First-principles data

formula; space group; theory; heat of formation [eV atom⁻¹]
Cs6H2ClF3; No. 12; r2SCAN+rVV10; -1.9
BaIn4Te7; Pmn21; r2SCAN+rVV10; -0.7
barium actinium iodide BaAc2I8; No. 12; r2SCAN+rVV10; -1.9
silver chromium chloride Ag3CrCl8; No. 21; r2SCAN+U+rVV10; -0.8
uranium neptunium oxide U2Np3O10; No. 2; r2SCAN+U; -3.8
barium plutonium chloride BaPuCl4; No. 15; r2SCAN+U; -2.6
titanium tantalum boride TiTa3B8; No. 191; r2SCAN; -0.8
NiAlIrO6; P-31c; r2SCAN+U; -1.5
NiAs-type nickel polonide; -; r2SCAN; 0.0
cesium cerium thorium sulfide Cs3Ce2ThS6; No. 12; r2SCAN+rVV10; -2.1
rubidium silver tin chloride Rb2Ag2SnCl6; No. 12; r2SCAN+rVV10; -1.4
VFe4Ni15; P4/mmm; r2SCAN; -0.1